Formula & System & Theory & Remark & Result \\
\hline
bare tungsten(110) & reaction [C2H3O2]* + Mo(C6H6)2 → [C2H3O2]Mo(C6H6)* + C6H6 at a full inhibitor layer of acetic acid (bound by AcOH → C2H3O2* + ½ H2; 7.4 per nm²), lateral cell area 1.48 nm², under 10 Pa of gas & transition-state theory on optB88-vdW//r2SCAN+rVV10 & not checked against measurements; a lower path may exist; a structure isn't fully relaxed; from a constrained structure, not a true saddle; with estimated vibrations & log₁₀ of the net reaction rate per surface site (s⁻¹) at 150 °C, side reactions ignored -20.9; log₁₀ of the net reaction rate per surface site (s⁻¹) at 250 °C, side reactions ignored -17.0; log₁₀ of the net reaction rate per surface site (s⁻¹) at 350 °C, side reactions ignored -14.3 \\
a-HfO$_{2}$ slab with 6.7 surface OH per nm² & reaction [C6H13S]* + HfCl4 → Cl* + [C6H13S]HfCl3 at a full inhibitor layer of hexanethiol (bound by HexSH + OH* → C6H13S* + H2O; 4.2 per nm²), lateral cell area 1.19 nm², under 10 Pa of gas & transition-state theory on ωB97M-V//r2SCAN+rVV10 & not checked against measurements; from a constrained structure, not a true saddle; in the adsorbed product the ligand only bridges to the surface; one patch of a glass that a learned potential made; other bonds change too; the separated products may be too high; the top may be a constrained point on the way into the layer; with estimated vibrations & log₁₀ of the net reaction rate per surface site (s⁻¹) at 150 °C, side reactions ignored -2.8; log₁₀ of the net reaction rate per surface site (s⁻¹) at 250 °C, side reactions ignored -2.5; log₁₀ of the net reaction rate per surface site (s⁻¹) at 350 °C, side reactions ignored -2.3 \\
amorphous SiO2 with 4.1 OH per nm² & reaction OH* + Hthd → thd* + H2O (Hthd = 2,2,6,6-tetramethyl-3,5-heptanedione (enol)), 1.45 nm² cell, gas at 10 Pa & transition-state theory on HSE06-D3(BJ)//r2SCAN+rVV10 & r2SCAN+rVV10 missed its lab check on sticking probabilities; one patch of a glass that a learned potential made; the slab has a lower form & log₁₀ of the net reaction rate per surface site (s⁻¹) at 150 °C, side reactions ignored -3.5; log₁₀ of the net reaction rate per surface site (s⁻¹) at 250 °C, side reactions ignored -2.9; log₁₀ of the net reaction rate per surface site (s⁻¹) at 350 °C, side reactions ignored -2.9; log₁₀ of the net reaction rate per surface site (s⁻¹) at 450 °C, side reactions ignored -2.8 \\
non-crystalline Si$_{3}$N$_{4}$ with 4.3 surface NH$_{2}$ and 4.3 surface NH per square nanometer & reaction C5H9O2* + H2O → tBuCOOH + OH* at a full inhibitor layer of pivalic acid (bound by tBuCOOH + NH2* → C5H9O2* + NH3; 3.4 per nm²), lateral cell area 1.16 nm², under 10 Pa of gas & transition-state theory on ωB97M-V//r2SCAN+rVV10 & r2SCAN+rVV10 missed its lab check on layers' densities and losses; a higher saddle may lie on the way; its edge-sharing tetrahedra may be unusually reactive; one patch of a glass that a learned potential made; the loss may only thin the layer; the slab has a lower form & log₁₀ of the net reaction rate per surface site (s⁻¹) at 150 °C, side reactions ignored -8.5; log₁₀ of the net reaction rate per surface site (s⁻¹) at 250 °C, side reactions ignored -7.0; log₁₀ of the net reaction rate per surface site (s⁻¹) at 350 °C, side reactions ignored -5.9; log₁₀ of the net reaction rate per surface site (s⁻¹) at 450 °C, side reactions ignored -5.2 \\
bare Ru(0001) & reaction Hf(NMe2)4 → C8H23HfN4* + H* (by C-H scission; Hf(NMe2)4 = tetrakis(dimethylamido)hafnium) at a full inhibitor layer of hexafluoroacetylacetone (enol) (bound by Hhfac → C5HO2F6* + ½ H2; 2.5 per nm²), less one molecule per cell,, 1.57 nm² cell, gas at 10 Pa & transition-state theory on optB88-vdW//r2SCAN+rVV10 & not checked against measurements; assumes that the H is carried off; with estimated vibrations & log₁₀ of the net reaction rate per surface site (s⁻¹) at 150 °C, side reactions ignored 4.1; log₁₀ of the net reaction rate per surface site (s⁻¹) at 250 °C, side reactions ignored 4.1; log₁₀ of the net reaction rate per surface site (s⁻¹) at 350 °C, side reactions ignored 4.0 \\
amorphous Al2O3 with 7.2 OH per nm² & reaction [C2H3O2]* + Ru(tmm)(CO)3 → [C2H3O2]Ru(tmm)(CO)2* + CO (Ru(tmm)(CO)3 = tricarbonyl(trimethylenemethane)ruthenium) at a full inhibitor layer of acetic acid (bound by AcOH + OH* → C2H3O2* + H2O; 5.4 per nm²), 1.11 nm² cell, gas at 10 Pa & transition-state theory on optB88-vdW//r2SCAN+rVV10 & not checked against measurements; an unconfirmed saddle; one patch of a glass that a learned potential made; the reference layer relaxed to a lower form; the slab has a lower form; with estimated vibrations & log₁₀ of the net reaction rate per surface site (s⁻¹) at 150 °C, side reactions ignored -13.7; log₁₀ of the net reaction rate per surface site (s⁻¹) at 250 °C, side reactions ignored -11.4; log₁₀ of the net reaction rate per surface site (s⁻¹) at 350 °C, side reactions ignored -9.9 \\
bare Cu(111) & reaction HfCp(NMe2)3 → C11H22HfN3* + H* (by C-H scission; HfCp(NMe2)3 = (cyclopentadienyl)tris(dimethylamido)hafnium) at a full inhibitor layer of butylamine (bound by BuNH2 → C4H10N* + ½ H2; 6.1 per nm²), 1.48 nm² cell, gas at 10 Pa & transition-state theory on rev-vdW-DF2//r2SCAN+rVV10 & not checked against measurements; a surface atom is drawn up, over an unknown barrier; from a constrained structure, not a true saddle; the final products' energy is unknown; with estimated vibrations & log₁₀ of the net reaction rate per surface site (s⁻¹) at 150 °C, side reactions ignored -47.8; log₁₀ of the net reaction rate per surface site (s⁻¹) at 250 °C, side reactions ignored -39.2; log₁₀ of the net reaction rate per surface site (s⁻¹) at 350 °C, side reactions ignored -33.3 \\
clean TiN(100) surface & reaction Ru(C6H6)(chd) → Ru(chd)* + C6H6* (Ru(C6H6)(chd) = (benzene)(1,3-cyclohexadiene)ruthenium) at a full inhibitor layer of bis(dimethylamino)dimethylsilane (bound by SiMe2(NMe2)2 → SiC4H12N* + C2H6N*; 1.1 per nm²), lateral cell area 1.78 nm², under 10 Pa of gas & transition-state theory on rev-vdW-DF2//r2SCAN+rVV10 & not checked against measurements; a by-product's leaving isn't counted; an unconfirmed saddle; its electronic state is in doubt; the product can fall back, so it assumes a further step that takes 1 s; with estimated vibrations & log₁₀ of the net reaction rate per surface site (s⁻¹) at 150 °C, side reactions ignored -16.2; log₁₀ of the net reaction rate per surface site (s⁻¹) at 250 °C, side reactions ignored -13.3; log₁₀ of the net reaction rate per surface site (s⁻¹) at 350 °C, side reactions ignored -12.2 \\